Computed values

Compound  Symmetry  Theory  Average distance from the Cs site to its 9 nearest neighbors [Å]
CsO3Cl  P21/m  DFT-PBEsol  3.203